Calculated properties

Formula  Case  Method  Remark  Result
CH2CHCCH on Mo(321)  -  r2SCAN+rVV10//rev-vdW-DF2  the same calculation in rev-vdW-DF2 missed its lab check  E_ads (negative if bound) -5.46 eV; E_form using CH4 gas and H2 gas as references 2.17 eV
Ru(EtCp)2 adsorbed on AlN(0001), with NH2 on three in four of the top Al atoms and NH3 on the rest  associative (non-dissociative) adsorption at 1.00 nm⁻²  r2SCAN+rVV10  not checked against measurements; the slab has an unscreened polarization field  adsorption energy E_ads (negative = exothermic) -0.74 eV
acetic acid adsorbed on amorphous HfO2 with 6.7 OH per nm²  associative (non-dissociative) adsorption at 0.84 nm⁻²  RPBE-D3//r2SCAN+rVV10  not checked against measurements; one small patch, and a learned potential made the glass  adsorption energy E_ads (negative = exothermic) -1.01 eV
OH on free-standing graphene  associative (non-dissociative) adsorption at 0.77 nm⁻²  rev-vdW-DF2//r2SCAN+rVV10  not checked against measurements  adsorption energy E_ads (negative = exothermic) -0.86 eV
GeH4 adsorbed on fluorinated monoclinic ZrO2(-111), with 18.0 F per nm²  coverage 0.75 per nm², intact  rev-vdW-DF2//r2SCAN+rVV10  not checked against measurements; the surface is metastable, as it has a lower form  adsorption energy E_ads (negative = exothermic) -0.23 eV
iPrNH2 adsorbed on hydroxylated α-Al2O3(0001), with 15.3 bridging OH per nm²  associative (non-dissociative) adsorption at 0.73 nm⁻²  r2SCAN+rVV10  not checked against measurements  adsorption energy E_ads (negative = exothermic) -0.65 eV
SiH2Cl2/hydroxylated β-Ga2O3(010) with terminal and bridging OH coverages of 5.8 and 5.8 nm⁻² respectively  associative (non-dissociative) adsorption at 0.73 nm⁻²  HSE06-D3//r2SCAN+rVV10  not checked against measurements; at best metastable, as a reacted form is lower in r2SCAN+rVV10; a bond of the surface opens  adsorption energy E_ads (negative = exothermic) -1.09 eV
BuSH adsorbed on α-cristobalite SiO2(101) with 2.4 OSiMe3 and 2.4 OH per nm²  associative (non-dissociative) adsorption at 0.61 nm⁻²  HSE06-D3//r2SCAN+rVV10  not checked against measurements; distant slab atoms move, so it may depend on the cell's size; one of several forms of this termination  adsorption energy E_ads (negative = exothermic) -0.63 eV